Calculated properties

Formula & Case & Functional & Remark & Result \\
\hline
amorphous In-Zn oxide (In:Zn = 2:1) & O atom (bonded to 3 In; 2.89 Å from the defect) at an O vacancy (charge 0; the missing O was bonded to 3 In; nearest metals In at 1.3 Å, In at 1.7 Å, In at 3.4 Å, Zn at 3.5 Å and In at 3.5 Å) & LAK on r2SCAN geometries & such values missed their lab check; a learned potential made the glass; the structure isn't a minimum in HSE06; it may ionize in a larger cell; includes a lasting rearrangement of the glass & NQCC C_Q for ¹⁷O 3.53 MHz \\
In-Ga-Zn oxide (amorphous, 1:2:1 metal atomic ratio) & O atom (bonded to 1 In and 3 Zn; 3.41 Å from the defect) at an O vacancy (charge 0; the missing O was bonded to 1 In, 1 Ga and 1 Zn; nearest metals Ga at 1.6 Å, Zn at 1.8 Å, In at 2.5 Å, Zn at 3.2 Å and Ga at 3.3 Å) & r²SCAN & such values missed their lab check; a learned potential made the glass & NQCC C_Q for ¹⁷O 3.19 MHz; quadrupolar asymmetry parameter η$_{Q}$ 0.59 \\
bare Si(001)-2×1 in a supercell containing four dimers & neutral S atom on Si's site, 1.18 nm² cell & r2SCAN+rVV10 & this method missed its lab check & E$_{seg}$(9→1), top layer, negative = favourable -3.12 eV; layer-9-to-layer-2 segregation energy, negative values favour segregation -1.23 eV; E(layer 3, between dimer rows) − E(layer 9) -0.20 eV; ΔE$_{seg}$ (L9 → L3, sub-dimer-row site), <0 favourable -1.24 eV \\
rutile GeO$_{2}$ & Sb interstitial ($\mathrm{Sb_{i}}$), in the lowest form on its migration path & r²SCAN & a rival form or path lies close; not checked against measurements & lowest eigenvalue of the elastic dipole tensor in charge state +3, with the Fermi level at the VBM (positive for lattice expansion) 41.6 eV; intermediate principal value of the force dipole tensor (elastic dipole, positive for dilation of the crystal) in the +3 charge state, E$_{F}$ at the valence band top 51.6 eV; largest principal elastic dipole component, q = +3, Fermi level referenced to and set at the VBM (positive sign for lattice dilation) 55.2 eV \\